Simulation summary

zinc technetium oxide Zn2TcO4 (C2221, no. 20) by r²SCAN → K_0 160 GPa
VTi2CN2 (Immm, no. 71) by r²SCAN → K_0 276 GPa
copper magnesium cobalt oxide Cu5MgCo12O24 (I-4m2, no. 119) by r2SCAN+U → K_0 208 GPa
AgCrO4 (P4/n) by r2SCAN+U → K_0 15 GPa
strontium cobalt palladium silicide Sr2CoPd2Si (C2/m, no. 12) by r²SCAN → K_0 73 GPa
VCo3Pd2 (P-62m) by r²SCAN → K_0 183 GPa
thallium silver mercury telluride Tl4Ag2Hg5Te8 (P-1, no. 2) by r2SCAN+rVV10 → K_0 30 GPa
niobium selenide Nb2Se3 (P6322, no. 182) by r²SCAN → K_0 86 GPa